Computed values

Compound & Symmetry & Method & Mixing enthalpy with respect to I41md Al$_2$Se$_2$Te and I41md Al$_2$S$_2$Te [meV per atom] \\
\hline
Al2SeSTe & Cc & MS0 & 1.410 \\